First-principles data

DFT-HSE06 predicts that an N dangling bond (backed by two Si) near the interface of Si3N4 on the polar faces of GaN (interface 1 between GaN (Ga face, (0001)) and amorphous Si3N4, 2.7 Å into the Si3N4) (remark: one site in one model; shallow levels aren't counted; the carrier is trapped on other atoms nearby) has a stable charge with the Fermi level at the VBM of GaN of 1 e and a stable charge with the Fermi level at the CBM of GaN of -1 e. DFT-r2SCAN gives the Ga_Si substitutional defect near the SiO2/GaN interface, polar-face model (5.7 Å deep in a-SiO2 on N-face GaN (000-1), interface 2, 4 O neighbours) (remark: one site in one model; shallow levels aren't counted) a stable charge with the Fermi level at the VBM of GaN of 0.00 e and a stable charge with the Fermi level at the CBM of GaN of -1 e.